Formula; Space group; Functional; Bulk modulus B [GPa]; measured
TaCo2Al5; I4/mmm, tetragonal; DFT-PBEsol; 157; -
SrPdAuSi2; I-4m2, tetragonal; PET-MAD-S 1.6 (machine-learned potential); 90; -
CuAg3Al3; R3, rhombohedral; EAM (force field); 120; -
GaAl3As2PBi; Cm; PET-OMAD-S (machine-learned potential); 60; -
Mg2GeO4; Fd-3m; rigid-ion Morse (force field); 170; bulk modulus = 179 GPa (spinel, single crystal, 298 K, adiabatic)
Zr2Ti3RuN6; C2/m, monoclinic; DFT-PBEsol; 279; -
Li14Cu2O9; P-3, trigonal; PET-OMat-S (machine-learned potential); 83; -
Nb2W2O11; R-3m, rhombohedral; PET-OMat-S+D3(BJ) (machine-learned potential); 45; -
RbLiZnSe2; I-4m2; PET-OMAD-S (machine-learned potential); 27; -
K2PbSnGeSe4; Cm; MACE-MPA-0 (machine-learned potential); 18; -
ordered AgAlS0.5Te1.5; C2, monoclinic; DFT-PBEsol; 54; -
ordered In0.4Al0.6P; C2, monoclinic; MACE-MPA-0 (machine-learned potential); 89; -
ordered Cs0.25K0.75AcCl4; R-3m, rhombohedral; PET-MAD-S 1.6 (machine-learned potential); 27; -
Sn2Te5; C2/m; DFT-PBEsol; 18; -
LaSc2In3; P4/mmm, tetragonal; MACE-MPA-0 (machine-learned potential); 58; -
Ti3Nb3GeSi2; P-62m; MACE-MPA-0 (machine-learned potential); 178; -